DFT results

[HSE06 on r²SCAN+rVV10 geometries] nonpolar orthorhombic HfO2 (space group Pbcn) with Sr substituting 3.12% of the cations, 1.56% of the O sites vacant for charge compensation and a further 3.12% of the O sites vacant without compensation, stress-free, one quasi-random Hf31SrO61 cell (remark: not checked against measurements; an electronic state is unsure): ΔE vs. Pca2_1 = 40.6 meV per formula unit
[r²SCAN+rVV10] isolated ZnO(0001) slab of 10 cation planes built from the P6_3mc wurtzite phase, 2×2 cell, with 2 × (OH⁻ added on the positive face and H⁺ added on the negative face) per 36 Å² cell (remark: not checked against measurements): avg. bond length (cation layer no. 7 from the +P surface) = 1.970 Å, avg. bond length (cation layer no. 8 from the +P surface) = 1.970 Å, avg. bond length (cation layer no. 9 from the +P surface) = 1.971 Å, avg. bond length (cation layer no. 10 from the +P surface) = 1.956 Å
[LAK on r²SCAN geometries] In2O3 in the amorphous state, O atom (bonded to 3 In at 2.06 to 2.13 Å), defect-free, quenched sample 6 (remark: such values missed their lab check; a learned potential made the glass): ¹⁷O quadrupole coupling C_Q (eQV_zz/h) = 3.00 MHz
[LAK on r²SCAN geometries] amorphous In-Ga oxide (In:Ga = 1:2), O atom (bonded to 1 In and 2 Ga at 1.86 to 2.20 Å), defect-free, quenched sample 8 (remark: such values missed their lab check; a learned potential made the glass): ¹⁷O quadrupole coupling C_Q (eQV_zz/h) = 2.65 MHz